Simulation summary

## lanthanum palladium germanide La2Pd5Ge2 [P4/mmm]
r2SCAN results
D(E_F): 0.46 per eV per atom